Computed values

r2SCAN run on Mg4SSe2Te (C2/m) finished: mean distance from the Mg site to its 6 nearest neighbours = 2.773 Å
HSE06 run on ZrBaF6 (Fm-3m) (remark: doubtful: two programs disagree under PBEsol) finished: mean distance from the Ba site to its 6 nearest neighbours = 2.594 Å